Computed values

excess carbon atom in a-TaN, energetically preferred site, mean of the cells by r²SCAN (remark: a most stable site has a host atom moved to another place, and a lower one may have been missed; a learned potential made the glass) => distance from C to the nearest host atom 2.11 Å, coordination number of C 5.7
an extra C atom in amorphous W2N, mean over cells, at the highest saddle of the easiest endless path by r²SCAN (remark: a learned potential made the glass) => distance from C to the nearest host atom 1.98 Å, coordination number of C 4.3
an extra C atom in amorphous Ta2N, mean over cells, at the most stable site by r²SCAN (remark: a learned potential made the glass) => distance from C to the nearest host atom 2.16 Å, coordination number of C 6.3